Simulation summary

We ran AM05 on Mg$_{3}$ZnCd$_{2}$S$_{3}$Se$_{3}$ [Cm] (remark: doubtful: it includes the strain energy of another functional's geometry) and found that its MgZnSSe–MgCdSSe mixing energy (Cm endmembers as reference) is -1.787 meV atom⁻¹.